Simulation summary

DFT-LDA predicts that cubic ordered Ba0.5Sr0.5TiO3 (Fm-3m, No. 225) (remark: doubtful: the cells may differ in a second way, such as a distortion that only some of them made, so their differences needn't come from the stated change) has an energy per atom referenced to the Pmm2 atomic arrangement of 6.313 meV/atom. DFT (PBEsol) predicts that orthorhombic Pd2Au2In3Sn (Amm2, No. 38) (remark: doubtful: it includes the strain energy of another functional's geometry) has a formation enthalpy of -0.4 eV per atom. PBE+D3(BJ) predicts that Cd2SbBr (P3m1) (at 8 GPa) has a density of 7.129 g/cm3, a ⟨dNN⟩ of 2.777 Å, a distance from bromine to the closest atom in its first coordination shell of 2.658 Å, a maximum distance from Br to its first-shell neighbors of 2.921 Å and a volumetric change of -17.63 %. MACE-MPA-0 (machine-learned potential) predicts that trigonal ZnSiCS (P3m1, No. 156) has a lowest optical-branch frequency at the BZ center (negative for an imaginary mode) of 110.5 cm^-1. vdW-DF-cx gives fluorite-type MgF2 (uniaxial strain ε = -3% along [110]) a lowest optical-branch frequency at the BZ center (negative for an imaginary mode) of 256.3 cm^-1. MACE-MPA-0 (machine-learned potential) gives monoclinic ordered In0.5Al0.5P (Cm, No. 8) a volume of 24 Å³/atom. revPBE gives monoclinic YGaAlN3 (Cm, No. 8) (remark: doubtful: it includes the strain energy of another functional's geometry) a formation enthalpy of -0.9 eV per atom. HSE03 gives hexagonal ordered NiSe0.5S0.5 (P-6m2, No. 187) a calculated band-gap energy of 0.0 eV. PET-OMat-S (machine-learned potential) predicts that Fe7Co5Ni2 (Cmmm) (remark: without LO-TO splitting) has a highest phonon wavenumber at q = 0 (without LO–TO splitting) of 290 cm^-1. DFT (PBE) predicts that rhombohedral ordered Sn0.3Si0.2Ge0.5 (R3m, No. 160) (uniaxial strain ε = -0.8% along [0001]) has a calculated band-gap energy of 0.0 eV. DFT (PBE) predicts that rhombohedral MoIr (R-3m, No. 166) (biaxially strained by +4.5% in the (0001) plane, cell otherwise fixed) has a calculated band-gap energy of 0.0 eV. As measured, unstrained MoIr (Pmma) has a band gap of 0 eV (a metal, no gap). SevenNet-0+D3(BJ) (machine-learned potential) predicts that tetragonal HfSiO4 (I41/a, No. 88) (same cell size and shape as HfGeO4) has a lowest optical-branch frequency at the BZ center (negative for an imaginary mode) of 121.3 cm^-1.